Crystal; Space group; System; Functional; Remark; Result
CuAl2; I4/mcm; free-standing 0.83 nm diameter [001] nanowire, 18 atoms per repeat, as Al12Cu6; PBEsol on rescaled r²SCAN geometries; -; Fermi-level DOS per atom 0.341 states/(eV atom)
IrAl; Pm-3m; atomic site-swapping disorder, long-range order parameter 0.75, where 1 is ordered and 0 random; r²SCAN on PBEsol geometries; a cell changed shape, which a film might not allow; "Fermi-level DOS per atom 0.31 states/(eV atom); ΔE per atom with respect to the ideal crystal 0.254 eV atom⁻¹"
aluminium; Fm-3m; isolated [100] wire in vacuum, 0.87 nm in diameter,, 15 atoms per repeat; PBEsol on rescaled r²SCAN geometries; -; Fermi-level DOS per atom 0.501 states/(eV atom)
tantalum monoarsenide; I41md; freestanding 1.12-nm-thick (112)-oriented thin film, 10 atomic layers, unlike faces with the top one Ta-terminated; PBEsol on rescaled r²SCAN geometries; functionals differ widely on its moments; Fermi-level DOS per atom 0.656 states/(eV atom)
copper; Fm-3m; random distribution of interstitial boron, 2.9 per 100 lattice sites; r²SCAN on PBEsol geometries; -; Fermi-level DOS per atom 0.28 states/(eV atom)
rhodium monosilicide; Pnma; isolated [001] wire in vacuum, 0.47 nm in diameter,, 8 atoms per repeat, as Rh4Si4; PBEsol + non-self-consistent spin-orbit coupling on rescaled r²SCAN geometries; partly reconstructed from the ideal cut; smeared DOS at E_F (Fermi level inside the gap) 0.0405 states/(eV atom)
platinum monosilicide; Pnma; isolated [100] wire in vacuum, 0.64 nm in diameter,, 12 atoms per repeat, as Pt6Si6; PBEsol + non-self-consistent spin-orbit coupling on rescaled r²SCAN geometries; partly reconstructed from the ideal cut; smeared DOS at E_F (Fermi level inside the gap) 0.0154 states/(eV atom)
tungsten silicide; I4/mmm; isolated [001] wire in vacuum, 0.63 nm in diameter,, 18 atoms per repeat, as W6Si12; PBEsol + non-self-consistent spin-orbit coupling on rescaled r²SCAN geometries; -; Fermi-level DOS per atom 0.686 states/(eV atom)
scandium trialuminide; Pm-3m; random vacancies on the Sc sublattice, 12.0 per 100 lattice sites, or 48% of the Sc sites; DFT-PBEsol; -; Fermi-level DOS per atom 0.39 states/(eV atom)
nickel monosilicide; Pnma; randomly distributed substitutional P on Si sites, 3.1 per 100 lattice sites, or 6% of the Si sites; LDA on PBEsol geometries; -; Fermi-level DOS per atom 0.29 states/(eV atom)
gold; Fm-3m; freestanding 0.24-nm-thick (111)-oriented thin film, 1 atomic layer; PBEsol on rescaled r²SCAN geometries; -; Fermi-level DOS per atom 0.248 states/(eV atom)
amorphous-phase ZrSi2; -; melt-quenched; LDA on PBEsol geometries; a learned potential made the glass; "DOS(E_F) 0.45 states/(eV atom); energy above the Cmcm crystal 0.310 eV/atom"
nickel disilicide; Fm-3m; randomly distributed substitutional Si on Ni sites, 2.9 per 100 lattice sites, or 9% of the Ni sites; LDA on PBEsol geometries; -; Fermi-level DOS per atom 0.32 states/(eV atom)
cobalt disilicide; Fm-3m; freestanding 0.31-nm-thick (111)-oriented thin film, 3 atomic layers, both faces Si-terminated and cut 0.77 Å above the next Co layer; PBEsol on rescaled r²SCAN geometries; -; Fermi-level DOS per atom 0.410 states/(eV atom)
molybdenum; Im-3m; isolated [111] wire in vacuum, 2.11 nm in diameter,, 61 atoms per repeat; PBEsol on rescaled r²SCAN geometries; -; Fermi-level DOS per atom 0.730 states/(eV atom)
Al3V; I4/mmm; antisite disorder, D022 structure, long-range order parameter 0.00, where 1 is ordered and 0 random; DFT-PBEsol; "run without spin, though such a defect may be magnetic; a cell changed shape, which a film might not allow"; "Fermi-level DOS per atom 0.61 states/(eV atom); ΔE per atom with respect to the ideal crystal 0.190 eV atom⁻¹"
trichromium silicide; Pm-3n; randomly distributed substitutional Si on Cr sites, 6.2 per 100 lattice sites, or 8% of the Cr sites; DFT-PBEsol; -; Fermi-level DOS per atom 0.73 states/(eV atom)
TiSi; Pnma; free-standing 0.85 nm diameter [010] nanowire, 14 atoms per repeat, as Ti7Si7; RPBE on rescaled r²SCAN geometries; -; Fermi-level DOS per atom 0.742 states/(eV atom)
Rh; Fm-3m; randomly placed interstitial H atoms, 2.9 per 100 lattice sites; DFT-PBEsol; -; Fermi-level DOS per atom 1.2 states/(eV atom)
RuSi; Pm-3m; free-standing 0.57 nm diameter [100] nanowire, 6 atoms per repeat, as Ru3Si3; PBEsol on rescaled r²SCAN geometries; -; Fermi-level DOS per atom 0.539 states/(eV atom)
Ir; Fm-3m; free-standing 2.31 nm thick (100) film, 12 atomic layers; DFT-r2SCAN; -; Fermi-level DOS per atom 0.952 states/(eV atom)
NbP; I41md; free-standing 0.5 nm thick (100) film, 3 atomic layers; PBEsol on rescaled r²SCAN geometries; functionals differ widely on its moments; Fermi-level DOS per atom 0.862 states/(eV atom)
Cu3Al; Pmmn; randomly distributed substitutional Al on Cu sites, 6.2 per 100 lattice sites, or 8% of the Cu sites; r²SCAN on PBEsol geometries; -; Fermi-level DOS per atom 0.25 states/(eV atom)
titanium disilicide; Fddd; freestanding 1.98-nm-thick (111)-oriented thin film, with a the shortest axis and c the longest, 32 atomic layers, both faces Si-terminated and cut 0.28 Å above the next Si layer; DFT-r2SCAN; partly reconstructed from the ideal cut; Fermi-level DOS per atom 0.427 states/(eV atom)